First-principles data

PBEsol gives tetragonal ordered Mg₀.₅Zn₀.₅Hf₂N₃I (space group I4/mmm) a formation energy of -1.21 eV/atom.